Simulation summary

SrPtSb in P-6m2, #187, (11-20) slab, slab thickness = 4.5 Å by MS-B86bl → calculated band gap 0.0 eV